Computed values

[DFT (r2SCAN)] Ir1 Pd1 Zr2 (space group Amm2): absorption cross section per particle volume (C_abs/V) for a small sphere immersed in water, 400 to 700 nm = 13 μm²/μm³, absorption cross section per particle volume (C_abs/V) for a small sphere immersed in water, 700 to 1350 nm = 5.3 μm²/μm³
[DFT (r2SCAN)] Ga2 Ir3 Ti2 (space group R-3m): absorption cross section per particle volume (C_abs/V) for a small sphere immersed in water, 400 to 700 nm = 8.2 μm²/μm³, absorption cross section per particle volume (C_abs/V) for a small sphere immersed in water, 700 to 1350 nm = 4.2 μm²/μm³
[DFT (r2SCAN)] B3 Nb1 Ta1 (space group Cmcm): absorption cross section per particle volume (C_abs/V) for a small sphere immersed in water, 400 to 700 nm = 16 μm²/μm³, absorption cross section per particle volume (C_abs/V) for a small sphere immersed in water, 700 to 1350 nm = 4.4 μm²/μm³
[DFT (r2SCAN)] La2 Mn1 N1 Zn1 (space group P4/mmm): absorption cross section per particle volume (C_abs/V) for a small sphere immersed in water, 400 to 700 nm = 24 μm²/μm³, absorption cross section per particle volume (C_abs/V) for a small sphere immersed in water, 700 to 1350 nm = 6.2 μm²/μm³